Simulation summary

| compound | case | theory | remark | In 1s XPS binding energy shift (initial-state approximation) referenced to the mean of all In sites in the defect-free film [eV] | initial-state In 1s core-level binding energy shift relative to the same atom in the defect-free structure [eV] |
|---|---|---|---|---|---|
| InGaZnO4 in the amorphous phase | In atom (bonded to 6 O; 3.72 Å from the defect) at an O vacancy holding one H (charge +1; as H on metal; the missing O was bonded to 3 In and 1 Zn; nearest metals Zn at 2.1 Å, In at 2.1 Å, In at 2.6 Å, In at 2.8 Å and Ga at 3.0 Å) | DFT-r2SCAN | not checked against measurements; a learned potential made the glass; the structure isn't a minimum in HSE06; without the cell's charged background, about 0.2 eV higher per unit of positive charge; with the core hole its sign may differ | 0.14 | 0.10 |